Simulation summary

We ran r2SCAN on the oxygen-zirconium pair (O(i)–Zr(Si)) in α-quartz silicon(IV) oxide (total magnetic moment 1 μB for q = +1 and 0 μB for q = 0) (remark: it has rearranged away from the named sites; one vibration describes it poorly; such values missed their lab check) and found that its 1D effective phonon energy ħΩ, charge +1, +1/0 CCD is 24 meV, its electron–phonon coupling strength (Huang–Rhys factor) in charge state 0, from the geometry of charge state +1 is 99, its 1D effective phonon energy ħΩ, charge 0, +1/0 CCD is 26 meV and its luminescence band width at 0 K for capture of an electron by the defect with charge +1 is 0.51 eV.